{"compound": "a-InGaZnO4 (low density, 4.75 g/cc)", "system": "O atom (bonded to 2 Ga and 1 Zn; 3.32 Å from the defect) at an O vacancy holding two H (charge 0; as two H on metals; the missing O was bonded to 2 In and 1 Zn; nearest metals In at 2.1 Å, In at 2.5 Å, Zn at 2.5 Å, Zn at 2.6 Å and Zn at 3.7 Å)", "method": "LAK on r2SCAN geometries", "remark": "such values missed their lab check; a learned potential made the glass", "¹⁷O quadrupole coupling C_Q (eQV_zz/h) [MHz]": 4.41}